Calculated properties

hydroxylated α-cristobalite SiO<sub>2</sub>(101) (single silanols, 4.9 OH/nm²), band of the symmetric Si-C stretch of CH3 bonded to Si (mixed with the symmetric Si-O stretch of O bonded to two Si; one mode per cell) at the reacting site before the step O-SiMe3* + MoO2Cl2 → O-MoO2Cl* + SiMe3Cl (earlier: SiMe3(NMe2) binds at O-H and loses NMe2 as HNMe2), A<sub>cell</sub> = 1.6 nm² by rev-vdW-DF2 (remark: such values missed their lab check in r2SCAN+rVV10; less sure, as it couples to atoms that were held) → harmonic vibrational wavenumber ν̃ 579 cm^-1